Simulation summary

crystal; system; theory; remark; result
(0001) surface of β-Si₃N₄ bearing 6.0 NH₂ and 6.0 NH per square nanometer; "band of the bend of NH bonded to two Si (the lower in wavenumber of 2 such; 3 modes per cell) at the reacting site before the step N-H* + HfBr4 → N-HfBr3* + HBr, slab model with a cell area of 1.5 nm²"; r²SCAN+rVV10; such values missed their lab check in r2SCAN+rVV10; "minimum harmonic wavenumber among the band's modes 771 cm^-1; upper end of the band's harmonic frequency range 785 cm^-1"
substrate-free ZrO₂ film 6 cation layers thick, cut parallel to the (1̄11) plane of the monoclinic P21/c crystal; Ca-doped in the first subsurface cation layer, 1 Ca on Zr sites and 1 oxygen vacancy per 44 Å², unpassivated; r²SCAN+rVV10; "not checked against measurements; includes a move of the O vacancy to the surface; the k-mesh can miss a band edge"; "ionisation energy at the face closer to the dopants 6.17 eV; E_vac − E_VBM at the far surface 6.84 eV; E_vac − E_CBM at the surface near the dopants 2.36 eV; electron affinity (EA) at the face farther from the dopants 3.03 eV; calculated Eg (counting any surface states) 3.81 eV"
Be-substituted rocksalt MgO (6 Be_Mg per 16-f.u. cell); zero-stress geometry in P1, lowest-energy atomic arrangement found, axes chosen so that apc ≤ bpc ≤ cpc; r²SCAN+rVV10; "not checked against measurements; the rock-salt cell is probably only metastable; the rock-salt cell is far from its ideal form; includes local shifts around the defects"; "mean polar displacement Δ_Mg along c 0.119 Å; polarization P from ionic displacements and formal charges 32.5 μC/cm2"
amorphous phase of In-Ga-Zn-O with 1:1:2 cation stoichiometry; Zn atom (bonded to 4 O at 1.95 to 2.05 Å), quenched structure 7, no defects; HSE06 on r²SCAN geometries; "such values missed their lab check; a learned potential made the glass"; C_Q (e²qQ/h) of ⁶⁷Zn 21.6 MHz
amorphous phase of In-Ga-Zn-O with 1:3:6 cation stoichiometry; "H atom (of a hydroxyl; nearest O at 0.974 and 1.82 Å; its O has Zn at 1.95 Å (which has 4 O), Zn at 2.02 Å (4 O), Zn at 2.30 Å (5 O)) at interstitial H (charge -1; as a hydroxyl; nearest metals Zn at 2.6 Å, Zn at 2.6 Å, Zn at 2.6 Å, Ga at 2.7 Å and Zn at 2.7 Å)"; LAK on r²SCAN geometries; "such values missed their lab check, which had only other elements; a learned potential made the glass; metals trap two of the electrons, and in HSE06 such forms are almost never as stable as charge +1; includes a lasting rearrangement of the glass"; "²H NMR quadrupolar coupling parameter C_Q 0.258 MHz; EFG tensor asymmetry 0.06"
SiH4 adsorbed on Ru/Si-terminated CsCl-type RuSi(110) precovered with 14.4 F per nm²; 0.97 nm² cell; r²SCAN+rVV10//rev-vdW-DF2; "the same calculation in rev-vdW-DF2 missed its lab check on clean surfaces; the surface itself rearranges; an adsorbed state may be short-lived; only a state on top of the layer, and a chemisorbed one may have been missed; it may split as it lands; the layer has a lower arrangement that the search missed; may include a further rebuilding of the surface; the layer is metastable"; binding energy to the surface (negative if bound) -0.18 eV
monoclinic ZrO₂; Ga incorporated on the Zr sublattice (GaZr), overall spin moment 3 μB when the defect charge is +2, 2 μB when it is +1; HISS; "the same atoms are lower as another defect; such values missed their lab check"; "Franck–Condon shift dFC in charge state +2, from the geometry of charge state +1 1.29 eV; Huang-Rhys parameter for charge state +2, from the relaxed geometry of charge state +1 32; ħω_eff, charge state q = +2, along the +2/+1 configuration coordinate 36 meV; Franck–Condon shift dFC in charge state +1, from the geometry of charge state +2 1.39 eV; Huang-Rhys parameter for charge state +1, from the relaxed geometry of charge state +2 32; ħω_eff, charge state q = +1, along the +2/+1 configuration coordinate 38 meV"
initially bare monoclinic HfO2(-111), after adding 10.7 HF per nm²; one impact of a neutral 50 eV Ar atom, θ = 0° from the surface normal, impact parameter b = 1.26 Å (H, depth 0.3 Å) and 1.79 Å (F, depth 0.2 Å), T_slab = 0 K, depth = 0 at the topmost host atom, negative above; r²SCAN molecular dynamics; "the total energy wasn't well conserved; one trajectory, not a mean"; "potential energy change ΔV at 170.5 fs along the trajectory 18.54 eV; potential energy change ΔV at 291.7 fs along the trajectory 17.01 eV"